DFT results

Calculations on the reaction H2S(g) → S(surface) + H2(g) on Rh(100) + 10.5 S/nm² (adsorbed on the bare surface) (1.15 nm^2 surface supercell) with r2SCAN+rVV10 (remark: this method missed its lab check; a rebuilt layer, which a real surface needn't reach; its electronic state is in doubt; r2SCAN+rVV10's magnetism here may be an artefact) yield a mean reaction energy (from zero up to this coverage) of -2.04 eV.

Calculations on the gas-phase protolysis NiCp(NO) + HI → NiI(NO) + CpH with PW6B95-D3(BJ)//ωB97X-D3(BJ) (remark: the same calculation in ωB97M-V missed its lab check on transition metals' reaction enthalpies; spin-contaminated) yield a reaction enthalpy at 298 K of 26.7 kJ/mol.

With PBEsol ΔSCF on r2SCAN+rVV10 geometries, we obtain for an N atom (in NH2; bonded to 2 H, and to 2 Ga of the surface) of the adsorbed product of the step NH3 → NH2* + H* (NH3 dissociates at a bond to H) on bare (010) β-Ga2O3 (at a coverage of 0.73/nm²) (remark: not checked against measurements; the surface is metastable, as it has a lower form; the product may have lower forms) a core-level N 1s binding-energy shift (relative to N bonded to 3 H in gaseous NH3) of -0.19 eV.

Calculations on the second transition state in the aqueous cleavage of the Si-O bond of Si(NH2)2(OH)-OSiH3 (a cluster model of silicon oxynitride) by HF with HCl (3 further explicit waters, etchant at 1 mol/L, its parts already together, associative path; at this point: H transfer) with ωB97M-V/SMD//B3LYP-D4 yield a Si-O Wiberg bond order (bond to the leaving group) of 0.69, an intrinsic atomic orbital charge on the central Si of 1.87 e and an intrinsic atomic orbital charge on the leaving O of -1.02 e.

Calculations on the aqueous equilibrium [Hf(C2O4)(OH)4]²⁻ + C2H2O4 ⇌ [Hf(C2O4)2(OH)2(H2O)]²⁻ + H2O (ligand, in any protonation state: oxalate) with ωB97M-V/SMD//B3LYP-D4 with 12 explicit outer waters (remark: not checked against measurements, and ωB97M-V/SMD's mean absolute error on binding constants is 2.5 log units) yield a log10 of the equilibrium constant at 25 °C of 18.1 and a standard Gibbs energy of reaction at 25 °C of -103.6 kJ/mol.

With r2SCAN+rVV10 on rescaled r2SCAN geometries, we obtain for S trapped at a vacancy of Al in NbAl3 [I4/mmm] (the lowest of the inequivalent Al sites, S next to 4 Nb and 8 Al) (remark: not checked against measurements) a binding energy of interstitial S to the vacancy (positive if they attract, without zero-point energy) of 4.58 eV and a binding energy of interstitial S to the vacancy (positive if they attract, with zero-point energy from r2SCAN) of 4.62 eV.

Calculations on a freestanding Hf0.5Zr0.5O2 membrane with (111) faces and 5 cation layers, derived from the centrosymmetric Pbcn polymorph (1 HF adsorbed on each side of the slab per 48 Å² cell, Hf and Zr on alternating planes, indexed to a 4.9 × 5.7 × 5.2 Å bulk cell) with r2SCAN+rVV10 (remark: not checked against measurements) yield an energy of the crystal that it was cut from relative to the bulk monoclinic (P21/c) phase of 131.9 meV per cation.

With hybrid DFT (HSE06), we obtain for an O vacancy with 2 N in place of 2 O beside it near the interface of amorphous Al2O3 on β-Ga2O3(-201) (within non-crystalline Al2O3, 1.1 Å from interface no. 1) (remark: one site in one model; a metastable level; the glass itself may hold the carrier; involves a charge at which two N have bonded as N2 or its anion; the defect moves or rebonds away from this site; includes a wider rearrangement of the stack; this method missed its lab check) a transition level above valence band of β-Ga2O3 (+4/+3) of 0.89 eV.